Simulation summary

r2SCAN run on CaCu4Ag (Cmmm), (010) surface finished: surface formation energy = 1.10 J m-2
r2SCAN run on Ti8C2N3 (C2/m), (001) surface finished: surface formation energy = 2.52 J m-2
r²SCAN+rVV10 run on Ni3ThB(011) surface (No. 74), spin-restricted finished: surface formation energy = 2.02 J m-2
r2SCAN run on CdBaO2(011) surface (No. 62) finished: surface formation energy = 0.86 J m-2
r2SCAN run on TcCu8Ag16P7Se32(001) surface (No. 1) (remark: may be polar) finished: surface formation energy = 0.53 J m-2
r2SCAN run on RuSr16Si7O32(010) surface (No. 1) finished: surface formation energy = 0.85 J m-2
PBEsol run on nickeline (nickel arsenide), (10-10) surface, spin-restricted finished: surface formation energy = 1.01 J m-2
r²SCAN+rVV10 run on Y2SrTe4(001) surface (No. 10) finished: surface formation energy = 0.53 J m-2
r2SCAN run on AlFe5Mn2(112) surface (No. 139) finished: surface formation energy = 2.34 J m-2
r²SCAN+rVV10 run on V2CuTe4(111) surface (No. 6) finished: surface formation energy = 0.54 J m-2
r2SCAN run on Cu3In (Pmmn), (010) surface finished: surface formation energy = 1.21 J m-2
r2SCAN run on Sn7GaBe8As16(105) surface (No. 82) finished: surface formation energy = 0.88 J m-2
r²SCAN+rVV10 run on α-dicesium molybdate(111) surface (No. 62) finished: surface formation energy = 0.34 J m-2
r2SCAN run on CuPrS2(102) surface (No. 14) finished: surface formation energy = 0.51 J m-2
r²SCAN+rVV10 run on D0a Ni3Mo(011) surface, spin-restricted finished: surface formation energy = 3.12 J m-2
r2SCAN run on chalcopyrite SnBeAs2(102) surface finished: surface formation energy = 0.87 J m-2
r2SCAN run on Pr7LaCs24O24(110) surface (No. 8) finished: surface formation energy = 0.21 J m-2
r2SCAN run on GaPd2Gd(110) surface (No. 62) finished: surface formation energy = 1.29 J m-2
r2SCAN run on Co2USi2(102) surface (No. 139) finished: surface formation energy = 2.07 J m-2
r²SCAN+rVV10 run on MgHgZn2Se4 (I-42m), (102) surface finished: surface formation energy = 0.49 J m-2
r2SCAN run on Pd2Zr4N(331) surface (No. 227) finished: surface formation energy = 2.06 J m-2
r2SCAN run on Ag4In3Al(SeO4)8 (C2/m), (42-1) surface (remark: perhaps lowered by a distortion) finished: surface formation energy = 0.35 J m-2
r²SCAN+U+rVV10 run on chromium metaphosphate(111) surface (No. 9) (remark: may be polar) finished: surface formation energy = 1.19 J m-2
r2SCAN run on GaZr4C2(001) surface (No. 63) finished: surface formation energy = 1.96 J m-2